CaNbO3 in Pnma
functional: a learned potential, on slabs that it relaxed and DFT didn't
Wulff-averaged surface energy from slabs optimized by a machine learning interatomic potential without DFT relaxation: 1.564 J m⁻²
area fraction of the dominant facet family in the Wulff shape (MLIP-relaxed slabs, no DFT relaxation): 13 %
equilibrium morphology flatness from MLFF-optimised slabs without DFT re-optimisation: 1.03
elongation of the Wulff construction from slabs optimized with a machine learning interatomic potential but not with DFT: 1.03
Wulff shape sphericity (MLIP-relaxed slabs, no DFT relaxation): 0.98

ZrBi in Cmcm, No. 63
functional: a learned potential, on slabs that it relaxed and DFT didn't
Wulff-averaged surface energy from slabs optimized by a machine learning interatomic potential without DFT relaxation: 1.15 J m⁻²
area fraction of the dominant facet family in the Wulff shape (MLIP-relaxed slabs, no DFT relaxation): 26 %
equilibrium morphology flatness from MLFF-optimised slabs without DFT re-optimisation: 1.196
elongation of the Wulff construction from slabs optimized with a machine learning interatomic potential but not with DFT: 1.06
Wulff shape sphericity (MLIP-relaxed slabs, no DFT relaxation): 0.93